Simulation summary

Calculations on a surface F atom (bonded to Al; 0.1 Å below the adsorbate-free surface's top heavy atom) beside intact adsorbed TiCl4 on a-Al2O3 (7.2 F/nm²) (surface coverage 0.90 nm⁻²) with PBEsol ΔSCF on r2SCAN+rVV10 geometries (remark: its lab check passed, but had no case like this; one small patch, and a learned potential made the glass; the surface is metastable, as it has a lower form; partly dissociated, with a bond stretched by over 18%; a bond of the surface opens) yield an E_B(F 1s) (adsorbate-free surface E_vac = 0, calibrated to one experimental line) of 691.50 eV.

Calculations on an F atom (in F4HMoO; bonded to Mo; one of 2 alike) of the adsorbed product of the step O-MoF5* + H2O → O-MoF4(OH)* + HF (earlier: MoF6 binds at O-H and loses F as HF) on hydroxylated monoclinic HfO2(-111), with 2.3 terminal OH and 2.3 bridging OH per nm² (coverage 0.76 per nm²) with PBEsol ΔSCF on r2SCAN+rVV10 geometries (remark: its lab check passed, but had no case like this; the product may have lower forms) yield an E_B(F 1s) (adsorbate-free surface E_vac = 0, calibrated to one experimental line) of 690.39 eV.

Calculations on an F atom (in F5W; bonded to W; one of 5 alike) of reacted WF6 (split into F5W (on O) and F (on Si)) on a-SiO2 (4.1 OH/nm²) (surface coverage 0.69 nm⁻²) with HSE06 ΔSCF on r2SCAN+rVV10 geometries (remark: its lab check passed, but had no case like this; one small patch, and a learned potential made the glass; the surface is metastable, as it has a lower form; other products may be lower; less sure, as electrons probably drifted into a level that the hole pulls down) yield an E_B(F 1s) (adsorbate-free surface E_vac = 0, calibrated to one experimental line) of 692.21 eV.